Simulation summary

Calculations on the mean spectrum of 8 random O atoms in amorphous In-Ga-Zn oxide (In:Ga:Zn = 1:1:2) (defect-free, quenched sample 8, 1 eV broadening, energy scale calibrated to ZnO's measured peak) with r2SCAN with half a core hole (remark: not checked against measurements; a learned potential made the glass) yield a maximum cross-section σ_max of the 1st of 2 O K-edge absorption peaks of 0.85 Mb and a X-ray absorption cross-section σ at the 2nd of 2 O K-edge peaks of 0.98 Mb.
With r2SCAN with a full core hole, we obtain for an O atom (neighbours Ga at 1.85 Å (which has 4 O), Zn at 1.99 Å (4 O), Zn at 2.00 Å (4 O), In at 2.44 Å (5 O); 1.94 Å from the defect) at an O vacancy (charge +2; the missing O was bonded to 1 In and 2 Zn; nearest metals Zn at 2.0 Å, In at 2.2 Å, Zn at 2.4 Å, Ga at 2.7 Å and Ga at 2.7 Å) in InGaZnO₄ (amorphous) (1 eV broadening, energy scale calibrated to ZnO's measured peak) (remark: not checked against measurements; a learned potential made the glass) a maximum cross-section σ_max of the 1st of 2 O K-edge absorption peaks of 1.10 Mb and a X-ray absorption cross-section σ at the 2nd of 2 O K-edge peaks of 0.59 Mb.
With r2SCAN with a full core hole, we obtain for an O atom (neighbours Ga at 1.85 Å (which has 4 O), In at 2.16 Å (6 O), Ga at 2.19 Å (5 O), In at 2.42 Å (6 O)) in amorphous oxide with a metal composition of In:Ga:Zn = 3:2:1 (defect-free, quenched sample 6, 1 eV broadening, energy scale calibrated to ZnO's measured peak) (remark: not checked against measurements; a learned potential made the glass) a maximum cross-section σ_max of the 1st of 2 O K-edge absorption peaks of 1.20 Mb and a X-ray absorption cross-section σ at the 2nd of 2 O K-edge peaks of 0.74 Mb.
With r2SCAN with half a core hole, we obtain for an O atom (neighbours Ga at 1.85 Å (which has 4 O), Ga at 1.85 Å (4 O), Zn at 2.21 Å (4 O), Zn at 2.36 Å (5 O)) in amorphous Ga-Zn-O with Ga:Zn = 1:1 (defect-free, quenched sample 4, 1 eV broadening, energy scale calibrated to ZnO's measured peak) (remark: not checked against measurements; a learned potential made the glass) a maximum cross-section σ_max of the 1st of 4 O K-edge absorption peaks of 0.99 Mb, a X-ray absorption cross-section σ at the 2nd of 4 O K-edge peaks of 1.05 Mb, a photoabsorption cross-section σ at the 3rd of 4 O K-edge peaks of 0.89 Mb and an oxygen K-edge X-ray absorption cross section at peak 4 of 4 of 0.53 Mb.
With LAK with a full core hole on r2SCAN geometries, we obtain for an O atom (neighbours Ga at 1.81 Å (which has 4 O), Ga at 1.92 Å (5 O), In at 2.12 Å (6 O)) in amorphous oxide with a metal composition of In:Ga:Zn = 2:3:1 (defect-free, quenched sample 1, 1 eV broadening, energy scale calibrated to ZnO's measured peak) (remark: not checked against measurements; a learned potential made the glass) a maximum cross-section σ_max of the 1st of 4 O K-edge absorption peaks of 0.88 Mb, a X-ray absorption cross-section σ at the 2nd of 4 O K-edge peaks of 0.94 Mb, a photoabsorption cross-section σ at the 3rd of 4 O K-edge peaks of 0.36 Mb and an oxygen K-edge X-ray absorption cross section at peak 4 of 4 of 0.35 Mb.
Calculations on an O atom (neighbours Ga at 1.96 Å (which has 4 O), Ga at 1.97 Å (4 O), In at 2.18 Å (5 O), In at 2.38 Å (6 O); 2.25 Å from the defect) at an O vacancy (charge +2; the missing O was bonded to 1 In and 2 Ga; nearest metals Ga at 2.1 Å, In at 2.3 Å, Ga at 3.1 Å, Ga at 3.5 Å and In at 3.6 Å) in amorphous In-Ga oxide (In:Ga = 1:5) (1 eV broadening, energy scale calibrated to ZnO's measured peak) with r2SCAN with a full core hole (remark: not checked against measurements; a learned potential made the glass) yield a maximum cross-section σ_max of the 1st of 3 O K-edge absorption peaks of 2.08 Mb, a X-ray absorption cross-section σ at the 2nd of 3 O K-edge peaks of 0.72 Mb and a photoabsorption cross-section σ at the 3rd of 3 O K-edge peaks of 0.54 Mb.
Calculations on an O atom (neighbours Ga at 1.91 Å (which has 5 O), Ga at 1.97 Å (5 O), In at 2.12 Å (6 O)) in amorphous oxide with a metal composition of In:Ga:Zn = 1:4:1 (defect-free, quenched sample 8, 1 eV broadening, energy scale calibrated to ZnO's measured peak) with LAK with a full core hole on r2SCAN geometries (remark: not checked against measurements; a learned potential made the glass) yield a maximum cross-section σ_max of the 1st of 2 O K-edge absorption peaks of 1.26 Mb and a X-ray absorption cross-section σ at the 2nd of 2 O K-edge peaks of 0.59 Mb.
Calculations on an O atom (neighbours Ga at 2.00 Å (which has 4 O), In at 2.15 Å (5 O), In at 2.24 Å (6 O), In at 2.39 Å (6 O); 2.19 Å from the defect) at an O vacancy (charge +2; the missing O was bonded to 1 In and 3 Ga; nearest metals Ga at 2.2 Å, Ga at 2.3 Å, Ga at 2.3 Å, In at 2.7 Å and Ga at 3.0 Å) in amorphous In-Ga oxide (In:Ga = 1:1) (1 eV broadening, energy scale calibrated to ZnO's measured peak) with LAK with a full core hole on r2SCAN geometries (remark: not checked against measurements; a learned potential made the glass) yield a maximum cross-section σ_max of the 1st of 3 O K-edge absorption peaks of 1.39 Mb, a X-ray absorption cross-section σ at the 2nd of 3 O K-edge peaks of 0.49 Mb and a photoabsorption cross-section σ at the 3rd of 3 O K-edge peaks of 0.74 Mb.
Calculations on an O atom (neighbours Zn at 2.01 Å (which has 4 O), Zn at 2.09 Å (5 O), In at 2.16 Å (6 O), In at 2.30 Å (6 O)) in amorphous In-Ga-Zn oxide (In:Ga:Zn = 2:1:3) (defect-free, quenched sample 1, 1 eV broadening, energy scale calibrated to ZnO's measured peak) with LAK with a full core hole on r2SCAN geometries (remark: not checked against measurements; a learned potential made the glass) yield a maximum cross-section σ_max of the 1st of 2 O K-edge absorption peaks of 1.44 Mb and a X-ray absorption cross-section σ at the 2nd of 2 O K-edge peaks of 0.69 Mb.
With r2SCAN with a full core hole, we obtain for an O atom (neighbours Ga at 2.11 Å (which has 5 O), In at 2.18 Å (6 O), In at 2.18 Å (6 O), In at 2.31 Å (5 O)) in amorphous In-Ga-O with In:Ga = 1:2 (defect-free, quenched sample 2, 1 eV broadening, energy scale calibrated to ZnO's measured peak) (remark: not checked against measurements; a learned potential made the glass) a maximum cross-section σ_max of the 1st of 4 O K-edge absorption peaks of 0.88 Mb, a X-ray absorption cross-section σ at the 2nd of 4 O K-edge peaks of 0.81 Mb, a photoabsorption cross-section σ at the 3rd of 4 O K-edge peaks of 0.89 Mb and an oxygen K-edge X-ray absorption cross section at peak 4 of 4 of 0.30 Mb.
Calculations on an O atom (neighbours Ga at 1.88 Å (which has 4 O), Zn at 1.92 Å (4 O), Zn at 2.05 Å (4 O), Zn at 2.18 Å (5 O)) in amorphous Ga-Zn-O with Ga:Zn = 1:2 (defect-free, quenched sample 1, 1 eV broadening, energy scale calibrated to ZnO's measured peak) with r2SCAN with a full core hole (remark: not checked against measurements; a learned potential made the glass) yield a maximum cross-section σ_max of the 1st of 3 O K-edge absorption peaks of 0.86 Mb, a X-ray absorption cross-section σ at the 2nd of 3 O K-edge peaks of 1.00 Mb and a photoabsorption cross-section σ at the 3rd of 3 O K-edge peaks of 0.66 Mb.
With r2SCAN with a full core hole, we obtain for an O atom (neighbours Ga at 1.86 Å (which has 4 O), Zn at 1.98 Å (4 O), Zn at 2.00 Å (5 O)) in amorphous Ga-Zn-O with Ga:Zn = 2:1 (defect-free, quenched sample 3, 1 eV broadening, energy scale calibrated to ZnO's measured peak) (remark: not checked against measurements; a learned potential made the glass) a maximum cross-section σ_max of the 1st of 4 O K-edge absorption peaks of 0.89 Mb, a X-ray absorption cross-section σ at the 2nd of 4 O K-edge peaks of 0.88 Mb, a photoabsorption cross-section σ at the 3rd of 4 O K-edge peaks of 0.76 Mb and an oxygen K-edge X-ray absorption cross section at peak 4 of 4 of 0.48 Mb.